compound & symmetry & theory & result \\
\hline
MnPSe4 & C2/m & r2SCAN+rVV10 & rms displacement at 298 K (Mn, a) 0.108 Å; rms displacement at 298 K (Mn, b) 0.078 Å; rms displacement at 298 K (Mn, c) 0.075 Å; rms displacement at 298 K (P, a) 0.119 Å; rms displacement at 298 K (P, b) 0.085 Å; rms displacement at 298 K (P, c) 0.087 Å \\
CdCu2SiSe4 & I-42m & r²SCAN & rms displacement at 298 K (Cu, c) 0.142 Å; rms displacement at 298 K (Cu, perpendicular to c) 0.134 Å; rms displacement at 298 K (Cd, c) 0.140 Å; rms displacement at 298 K (Cd, perpendicular to c) 0.125 Å; rms displacement at 298 K (Si, c) 0.091 Å; rms displacement at 298 K (Si, perpendicular to c) 0.092 Å \\
ReNaKH9 & Pnma & r²SCAN & rms displacement at 298 K (Re, a) 0.109 Å; rms displacement at 298 K (Re, b) 0.108 Å; rms displacement at 298 K (Re, c) 0.111 Å; rms displacement at 298 K (H, a) 0.198 Å; rms displacement at 298 K (H, b) 0.189 Å; rms displacement at 298 K (H, c) 0.203 Å \\
VSr2O4 & P21/c & r2SCAN+U & rms displacement at 298 K (Sr, a) 0.091 Å; rms displacement at 298 K (Sr, b) 0.085 Å; rms displacement at 298 K (Sr, c) 0.091 Å; rms displacement at 298 K (V, a) 0.073 Å; rms displacement at 298 K (V, b) 0.072 Å; rms displacement at 298 K (V, c) 0.078 Å \\
SnGa2CdAs4 & I-42m & r2SCAN+rVV10 & rms displacement at 298 K (Cd, c) 0.118 Å; rms displacement at 298 K (Cd, perpendicular to c) 0.118 Å; rms displacement at 298 K (Ga, c) 0.102 Å; rms displacement at 298 K (Ga, perpendicular to c) 0.101 Å; rms displacement at 298 K (Sn, c) 0.092 Å; rms displacement at 298 K (Sn, perpendicular to c) 0.098 Å \\
manganese phosphorus trisulfide & C2/m & r2SCAN+rVV10 & rms displacement at 298 K (S, a) 0.099 Å; rms displacement at 298 K (S, b) 0.099 Å; rms displacement at 298 K (S, c) 0.123 Å \\
FeCaOSe & Cmc21 & r²SCAN & rms displacement at 298 K (Ca, a) 0.091 Å; rms displacement at 298 K (Ca, b) 0.110 Å; rms displacement at 298 K (Ca, c) 0.092 Å; rms displacement at 298 K (Fe, a) 0.100 Å; rms displacement at 298 K (Fe, b) 0.110 Å; rms displacement at 298 K (Fe, c) 0.102 Å \\
CrMnAsO6 & P42nm & r2SCAN+U & rms displacement at 298 K (O, c) 0.056 Å; rms displacement at 298 K (O, perpendicular to c) 0.068 Å \\
V2Mg2CuO8 & P21/c & r²SCAN & rms displacement at 298 K (Cu, a) 0.075 Å; rms displacement at 298 K (Cu, b) 0.062 Å; rms displacement at 298 K (Cu, c) 0.081 Å; rms displacement at 298 K (Mg, a) 0.076 Å; rms displacement at 298 K (Mg, b) 0.078 Å; rms displacement at 298 K (Mg, c) 0.073 Å \\
SnSrLi2S4 & I-42m & r²SCAN & rms displacement at 298 K (S, c) 0.122 Å; rms displacement at 298 K (S, perpendicular to c) 0.105 Å \\
Sn2S3O12 & R-3 & r2SCAN+rVV10 & rms displacement at 298 K (Sn, c) 0.106 Å; rms displacement at 298 K (Sn, perpendicular to c) 0.092 Å; rms displacement at 298 K (S, c) 0.104 Å; rms displacement at 298 K (S, perpendicular to c) 0.087 Å; rms displacement at 298 K (O, c) 0.134 Å; rms displacement at 298 K (O, perpendicular to c) 0.116 Å \\
RhNiP & P4/nmm & r²SCAN & rms displacement at 298 K (Ni, c) 0.073 Å; rms displacement at 298 K (Ni, perpendicular to c) 0.063 Å; rms displacement at 298 K (Rh, c) 0.058 Å; rms displacement at 298 K (Rh, perpendicular to c) 0.078 Å; rms displacement at 298 K (P, c) 0.056 Å; rms displacement at 298 K (P, perpendicular to c) 0.070 Å \\
kyanite (Al2SiO5) & - & r²SCAN & rms displacement at 298 K (Al, a) 0.056 Å; rms displacement at 298 K (Al, b) 0.058 Å; rms displacement at 298 K (Al, c) 0.056 Å; rms displacement at 298 K (Si, a) 0.050 Å; rms displacement at 298 K (Si, b) 0.051 Å; rms displacement at 298 K (Si, c) 0.048 Å \\
GaBiSeO6 & P-31c & r²SCAN & rms displacement at 298 K (O, c) 0.087 Å; rms displacement at 298 K (O, perpendicular to c) 0.079 Å \\
YPS & Pnma & r²SCAN & rms displacement at 298 K (S, a) 0.074 Å; rms displacement at 298 K (S, b) 0.072 Å; rms displacement at 298 K (S, c) 0.080 Å \\
CNGS (CNGS) & - & r²SCAN & rms displacement at 298 K (Si, c) 0.075 Å; rms displacement at 298 K (Si, perpendicular to c) 0.082 Å; rms displacement at 298 K (O, c) 0.096 Å; rms displacement at 298 K (O, perpendicular to c) 0.109 Å \\
Ba3PtS2 & Immm & r2SCAN+rVV10 & rms displacement at 298 K (Ba, a) 0.105 Å; rms displacement at 298 K (Ba, b) 0.105 Å; rms displacement at 298 K (Ba, c) 0.105 Å; rms displacement at 298 K (Pt, a) 0.122 Å; rms displacement at 298 K (Pt, b) 0.122 Å; rms displacement at 298 K (Pt, c) 0.115 Å \\
Mn4Ca5O9 & Cm & r2SCAN+U & rms displacement at 298 K (O, a) 0.080 Å; rms displacement at 298 K (O, b) 0.081 Å; rms displacement at 298 K (O, c) 0.079 Å \\
MoInSr2O6 & P21/c & r2SCAN+U & rms displacement at 298 K (Mo, a) 0.056 Å; rms displacement at 298 K (Mo, b) 0.058 Å; rms displacement at 298 K (Mo, c) 0.057 Å; rms displacement at 298 K (O, a) 0.088 Å; rms displacement at 298 K (O, b) 0.094 Å; rms displacement at 298 K (O, c) 0.091 Å \\
zinc orthoarsenite & Pbam & r²SCAN & rms displacement at 298 K (Zn, a) 0.119 Å; rms displacement at 298 K (Zn, b) 0.102 Å; rms displacement at 298 K (Zn, c) 0.102 Å; rms displacement at 298 K (As, a) 0.107 Å; rms displacement at 298 K (As, b) 0.100 Å; rms displacement at 298 K (As, c) 0.101 Å \\
BaCu2Ga & R-3m & r²SCAN & rms displacement at 298 K (Ba, c) 0.120 Å; rms displacement at 298 K (Ba, perpendicular to c) 0.136 Å; rms displacement at 298 K (Cu, c) 0.129 Å; rms displacement at 298 K (Cu, perpendicular to c) 0.094 Å; rms displacement at 298 K (Ga, c) 0.173 Å; rms displacement at 298 K (Ga, perpendicular to c) 0.087 Å \\
Ba3ZnRu2O9 & P-3m1 & r²SCAN & rms displacement at 298 K (O, c) 0.082 Å; rms displacement at 298 K (O, perpendicular to c) 0.083 Å \\
Co2HfSi2 & I4/mmm & r²SCAN & rms displacement at 298 K (Hf, c) 0.070 Å; rms displacement at 298 K (Hf, perpendicular to c) 0.063 Å; rms displacement at 298 K (Co, c) 0.064 Å; rms displacement at 298 K (Co, perpendicular to c) 0.053 Å; rms displacement at 298 K (Si, c) 0.058 Å; rms displacement at 298 K (Si, perpendicular to c) 0.061 Å \\
Al10PdBa3O20 & C2/m & r²SCAN & rms displacement at 298 K (Ba, a) 0.082 Å; rms displacement at 298 K (Ba, b) 0.097 Å; rms displacement at 298 K (Ba, c) 0.098 Å; rms displacement at 298 K (Pd, a) 0.058 Å; rms displacement at 298 K (Pd, b) 0.052 Å; rms displacement at 298 K (Pd, c) 0.047 Å \\